Simulation summary

Task: estimate the r²SCAN+D4 result for ordered In0.2Al0.2Ga0.6Sb [Cm] (remark: doubtful: it includes the strain energy of another functional's geometry).
Answer: energy of mixing ΔE_mix (reference states: InAl4Sb5 and InGa4Sb5, both in space group Imm2) 2.662 meV per atom